Computed values

HSE06+D3 run on monoclinic VSeBr (P21/m, No. 11), under 4 GPa finished: longest Se–X distance (X = first-shell neighbor) = 2.474 Å, relative volume variation = -11.31 %
r2SCAN+D3(BJ) run on monoclinic ordered ZrS0.5SeTe0.5 (Pm, No. 6), uniaxially strained by +2.4% along [001] finished: longest Se–X distance (X = first-shell neighbor) = 2.712 Å, mean transverse strain ε_trans = -0.468 %
r2SCAN+D3(BJ) run on orthorhombic TeSe3O8 (Ama2, No. 40), uniaxially strained by -2% along [010] finished: longest Se–X distance (X = first-shell neighbor) = 1.811 Å, mean transverse strain ε_trans = 0.508 %
r²SCAN run on triclinic ordered ScTe0.5Se1.5 (P1, No. 1) finished: longest Se–X distance (X = first-shell neighbor) = 2.790 Å